Computed values

Compound & Space group & System & Theory & Remark & Result \\
\hline
Sc3SnO & P4/mbm & (100) surface, 12.3 Å film & r2SCAN+rVV10 & - & E_vac − EF 2.79 eV \\
(11-20) Hf2Te3 surface & R-3, #148 & 10.3 Å film & HSE06 & - & E_vac − EF 4.52 eV \\
(11-20) InAl3Sb4 surface & R3m, #160 & 4.4 Å film & N12 & doubtful: it includes the strain energy of another functional's geometry & γ_surf 0.40 J m-2 \\
La5Au & P4/mmm, #123 & calcium on the lanthanum site (next to 12 La), 1 in 20 & MS0 & - & substitutional energy 0.21 eV \\
SrCa2Al & - & film with its surfaces parallel to the (110) planes, about 8 Å thick (on the ordered crystal's own axes), with La for the outermost Ca & r²SCAN & - & calculated energy gap 0.00 eV \\
Pb2HgSnTeSe3 & Pm, #6 & - & r²SCAN & - & mean bond length at the Te site for 6-fold coordination 3.174 Å; mean bond length at the Se site for 6-fold coordination 3.077 Å \\
(100) Nb2TiMoC4 surface & I-4m2, #119 & 4.4 Å film & HSE06 & doubtful & E_vac − EF 3.34 eV \\
Ni2Se3S & C2/m, #12 & ultrathin sheet, 1 layer & r2SCAN+rVV10 & - & E_vac − E_CBM 5.13 eV \\
(110) CsCl-type LiTl surface & - & 16.9 Å film & HSE06 & - & calculated energy gap 0.00 eV \\
PtCu6 & R-3, #148 & - & PBEsol & - & cell volume per atom 11.9 Å3/atom \\
(10-10) beryllium nitride surface & P6_3/mmc, #194 & 4.9 Å film & BLYP & doubtful: it includes the strain energy of another functional's geometry & γ_surf 1.26 J m-2 \\
Ba2Pt6BGe & R-3m & Cl substituting for B, 1 in 4 & HSE06 & - & substitutional energy 2.96 eV \\
NaZnCdInS4 & Cm, #8 & - & PBEsol & - & cell volume per atom 23.8 Å3/atom \\
Fr2HgF6 & Fm-3m, #225 & neutral native mercury interstitial, 36-atom cell, from the pure elements & HSE06 & doubtful: it includes the strain energy of another functional's geometry & formation energy E_f -7.07 eV \\
(010) BaPt2GeBi surface & P2_1/m, #11 & 9.3 Å film & PBEsol & - & average DOS within approximately ±0.2 eV of the Fermi level 0.496 states/eV per atom \\
Zr3TiMo2N6 & P-1 & neutral N vacancy (next to 2 Mo, 1 Ti and 3 Zr), 36-atom cell & r²SCAN & - & mean outward relaxation of the nearest neighbours around the defect -0.009 Å; largest displacement magnitude among host-lattice atoms 0.182 Å \\
Sc3In3Al2N8 & C2, #5 & hafnium on the scandium site (site 3 of 3), 1 in 6 & r²SCAN & - & a-axis length 6.410 Å; lattice parameter b 12.86 Å; c-axis length 5.444 Å; average distance from the impurity site to the 6 nearest atoms 2.210 Å; volume change per atom 0.964 % \\
Y6AsBi2Sb3 & C2, #5 & - & SevenNet-l3i5 (machine-learned potential) & - & polycrystalline shear wave velocity 2.038 km/s; Debye temperature from elastic constants 218.7 K \\
(110) CoAgCu4 surface & P4mm, #99 & 5.5 Å film & HISS & doubtful & spin polarization around the Fermi energy 21.05 % \\
L10 NbIr & - & - & LDA & - & average DOS within approximately ±0.4 eV of the Fermi level 0.855 states/eV per atom \\
Fe4CoGa & P4/mmm, #123 & zinc on the gallium site, 1 in 4 & r2SCAN+rVV10 & - & average DOS within approximately ±0.4 eV of the Fermi level 0.598 states/eV per atom; spin polarization around the Fermi energy -50.34 %; largest single-site spin moment (m_max) 2.900 Bohr magnetons \\
PtPdCuSn & I-4m2, #119 & - & optPBE-vdW & - & average DOS within approximately ±0.4 eV of the Fermi level 0.392 states/eV per atom \\
(110) Y3Zn2Ga surface & P4/mmm, #123 & 9.9 Å film & PBEsol & - & γ_surf 1.19 J m-2 \\
digallium pentatelluride & I4/m, #87 & - & PET-MAD-S 1.6+D3(BJ) (machine-learned potential) & - & cell volume per atom 31.1 Å3/atom \\